1. Na2AuCoO4 [Amm2], neutral Co vacancy, 32-atom cell, from the pure elements: r2SCAN+rVV10 (remark: not the ground state) E<sub>f</sub> 5.69 eV